Computed values

Fe₂In₃ (P3̄m1), +2% biaxial strain in the (0001) plane, other dimensions held by WC → total magnetic moment per atom 0.92 μB per atom